Compound; Symmetry; Functional; Width of hyperbolic range [eV]; Mean interband ε2 from 800 to 2500 nm
Co2Mn; No. 65; DFT-r2SCAN; 0.00; 38
Zn6Au2Sr; No. 123; DFT-r2SCAN; 0.00; 39
Mo2Sr2N5; No. 25; DFT-r2SCAN; 0.18; 2.7
Nb2W; Fmmm; DFT-r2SCAN; 0.00; 29
AgPd2Ca2; No. 71; DFT-r2SCAN; 0.00; 22
AgCu3La2; No. 69; DFT-r2SCAN; 0.00; 43
La2ON; R-3m; DFT-r2SCAN; 0.00; 0.63
HoOs2; P63/mmc; DFT-r2SCAN; 0.00; 49
Au2AgCuMg2Sc2; No. 115; DFT-r2SCAN; 0.00; 34
Al4CuPdBa2; No. 38; DFT-r2SCAN; 0.00; 29
Ca2InBi3; C2/c; r2SCAN+rVV10; 0.00; 41
LaYCuAg; P4mm; DFT-r2SCAN; 0.00; 33
Bi2CuNi; No. 164; DFT-r2SCAN; 0.00; 53
La3Mg3Pt2Cu; P-62m; DFT-r2SCAN; 0.00; 41
ZrMg4Sc; No. 47; DFT-r2SCAN; 0.00; 41
B33 HfNi; Cmcm; DFT-r2SCAN; 0.00; 45
WNb3Ta2; No. 65; DFT-r2SCAN; 0.00; 17
CoV2Ti2; No. 139; DFT-r2SCAN; 0.00; 42
AlAg6Mg; No. 187; DFT-r2SCAN; 0.00; 38
Mn5Al; Cmmm; DFT-r2SCAN; 0.00; 37
Fe2ErGe2; No. 139; DFT-r2SCAN; 0.00; 26
Ga3AgPt12; No. 123; DFT-r2SCAN; 0.00; 47
PtZrHf; No. 69; DFT-r2SCAN; 0.00; 49
AgMg5Y6; No. 65; DFT-r2SCAN; 0.00; 21